Computed values

At the DFT (PBEsol) level, Ta2O5 [Cmmm] (started as P2/m) shows a lowest optical phonon at the zone centre (negative if imaginary) of 10.15 cm⁻¹, a mean electronic relative permittivity of 5.492 and a long-wavelength refractive index (mean over directions) of 2.344. Experiment gives Ta2O5 (phase not stated) an electronic permittivity of 4.84 (refractive index squared) and a refractive index of 2.27 (at 488 nm).
According to PET-OMAD-S (machine-learned potential), ordered AgScTe1.5Se0.5 [Pc] has a lowest optical phonon at the zone centre (negative if imaginary) of 17.73 cm⁻¹.
At the PET-OMat-S (machine-learned potential) level, FeCu9Zn2 intermetallic [P4/mmm] shows a lowest optical phonon at the zone centre (negative if imaginary) of 85.06 cm⁻¹.
At the DFT (PBEsol) level, TiAgAl intermetallic [P63/mmc] shows a lowest optical phonon at the zone centre (negative if imaginary) of 85.03 cm⁻¹.
According to PET-OMat-S (machine-learned potential), zirconium hafnium silicide (ZrHfSi) [I4/mmm] has a lowest optical phonon at the zone centre (negative if imaginary) of 92.00 cm⁻¹.
According to MACE-MPA-0 (machine-learned potential), Ta2MoMn intermetallic [Fm-3m] has a lowest optical phonon at the zone centre (negative if imaginary) of 149.5 cm⁻¹.
According to MACE-MPA-0 (machine-learned potential), Hf2V3Cu intermetallic [R-3m] has a lowest optical phonon at the zone centre (negative if imaginary) of 65.66 cm⁻¹.
According to DFT (PBEsol), Ta4RuFe3 intermetallic [P4/mmm] has a lowest optical phonon at the zone centre (negative if imaginary) of 100.9 cm⁻¹.
At the AM05 level, yttrium zirconium nitride (YZrN2) [P4/mmm] shows a lowest optical phonon at the zone centre (negative if imaginary) of 201.4 cm⁻¹.
According to PET-OMat-S (machine-learned potential), a sheet of chromium ditelluride has a lowest optical phonon at the zone centre (negative if imaginary) of 97.01 cm⁻¹.
At the DFT (PBEsol) level, RuIrNi2Cu8 [I4/mmm] shows a lowest optical phonon at the zone centre (negative if imaginary) of 82.01 cm⁻¹.
According to MACE-MPA-0 (machine-learned potential), Al8As3Sb5 [R3m] has a lowest optical phonon at the zone centre (negative if imaginary) of 26.45 cm⁻¹.
According to PET-OMat-S (machine-learned potential), Ba1 Cl5 I1 Li1 Sb1 [P1] has a lowest optical phonon at the zone centre (negative if imaginary) of 42.95 cm⁻¹.
According to DFT (PBEsol), ordered Mg0.25Hg0.5Zn0.25Se [R3m] has a lowest optical phonon at the zone centre (negative if imaginary) of 19.68 cm⁻¹.
At the PET-OMAD-S (machine-learned potential) level, CuHg2AlSe4 [Cm] shows a lowest optical phonon at the zone centre (negative if imaginary) of 15.68 cm⁻¹.
At the r2SCAN meta-GGA level, Be1 Hg3 Se1 Te3 [Amm2] shows a lowest optical phonon at the zone centre (negative if imaginary) of 14.28 cm⁻¹.
At the DFT (PBEsol) level, PtCo3Al4 intermetallic [Im-3m] shows a lowest optical phonon at the zone centre (negative if imaginary) of 121.8 cm⁻¹.
According to PET-MAD-S 1.6+D3(BJ) (machine-learned potential), carbon dioxide-III [Cmce] (+0.75% isotropic strain within the (010) plane) has a lowest optical phonon at the zone centre (negative if imaginary) of 55.67 cm⁻¹.
At the r2SCAN meta-GGA level, CuCd2AlTe4 [I-42m] shows a lowest optical phonon at the zone centre (negative if imaginary) of 46.22 cm⁻¹.
At the SevenNet-l3i5+D3(BJ) (machine-learned potential) level, F6 N1 Nb1 O2 [C2/m] (remark: doubtful: it relaxed to a cell whose proportions differ from the given one's by over 8%) shows a lowest optical phonon at the zone centre (negative if imaginary) of 37.15 cm⁻¹.
At the DFT (PBEsol) level, P1 Ru1 Sb1 [Pmn21] shows a lowest optical phonon at the zone centre (negative if imaginary) of 94.37 cm⁻¹.
At the GAM level, Bi2 C1 N2 O2 [P63/mmc] shows a lowest optical phonon at the zone centre (negative if imaginary) of 18.09 cm⁻¹, a mean electronic relative permittivity of 6.300, a long-wavelength refractive index (mean over directions) of 2.510 and a birefringence (extraordinary less ordinary index) of 0.567.
At the DFT (PBEsol) level, LiAu2 intermetallic [Fd-3m] (fixed LiPt2 cell) shows a lowest optical phonon at the zone centre (negative if imaginary) of -41.80 cm⁻¹.
At the r2SCAN+D3(BJ) level, Ba2Ag2ZnO2S2 [I4/mmm] shows a lowest optical phonon at the zone centre (negative if imaginary) of 48.10 cm⁻¹, a mean electronic relative permittivity of 5.964 and a long-wavelength refractive index (mean over directions) of 2.442.